MS0 predicts that AlGaIn5N7 (R3m) (remark: doubtful) has a hole mass (harmonic mean over directions) of 0.659 m_e. HSE06+D3 predicts that C<sub>12</sub>H<sub>18</sub>Cd<sub>2</sub>Cl<sub>4</sub>N<sub>6</sub>S<sub>2</sub> (No. 2) (remark: doubtful) has a hole mass (harmonic mean over directions) of 5.600 m_e. LDA predicts that Nb<sub>3</sub>TeBr<sub>7</sub> (No. 156) (on the lattice of Nb3TeI7) (remark: doubtful) has a hole mass (harmonic mean over directions) of 3.537 m_e. PBEsol gives KGdTe2 (R-3m) a hole mass (harmonic mean over directions) of 0.291 m_e and a largest spin moment on one atom of 6.955 μB. rVV10 gives C<sub>12</sub>H<sub>12</sub>N<sub>2</sub>Te<sub>2</sub> (No. 2) (at 2 GPa) a hole mass (harmonic mean over directions) of 0.860 m_e. GFN1-xTB (tight binding) gives GeSi13 (Cm) (at 0.5 GPa) a hole mass (harmonic mean over directions) of 0.286 m_e. r2SCAN+D3(BJ) predicts that C<sub>3</sub>H<sub>5</sub>N<sub>9</sub> (No. 2) (-3% biaxial strain in the (001) plane) (remark: doubtful) has a hole mass (harmonic mean over directions) of 5.219 m_e. OFR2 gives As<sub>2</sub>SnTeSe<sub>4</sub> (No. 1) (on the lattice of Sb2SnTeSe4) a hole mass (harmonic mean over directions) of 0.881 m_e. TASK gives AlRbP (No. 12) (-1.6% uniaxial strain along [010]) a hole mass (harmonic mean over directions) of 0.559 m_e. GLLB-SC gives a sheet of SnS2 a hole mass (harmonic mean over directions) of 0.504 m_e. r2SCAN predicts that CrKF<sub>2</sub>Cl<sub>2</sub> (No. 123) (remark: not the ground state; doubtful) has a hole mass (harmonic mean over directions) of 2.994 m_e. PBEsol gives Mg6S5Se (R3m) a hole mass (harmonic mean over directions) of 0.706 m_e. r2SCAN predicts that AuRb<sub>2</sub>Cs<sub>3</sub>SbAs (No. 160) has a hole mass (harmonic mean over directions) of 1.028 m_e. r2SCAN+rVV10 gives PtS2O8 (C2/m) (remark: doubtful) a hole mass (harmonic mean over directions) of 4.235 m_e. r2SCAN+D3(BJ) gives C<sub>18</sub>H<sub>22</sub>As<sub>2</sub>O<sub>4</sub> (No. 2) (remark: doubtful) a hole mass (harmonic mean over directions) of 3.115 m_e. r2SCAN+D3(BJ)-ATM predicts that Cd<sub>2</sub>Cu<sub>2</sub>Ba<sub>2</sub>S<sub>5</sub> (No. 12) has a hole mass (harmonic mean over directions) of 0.740 m_e.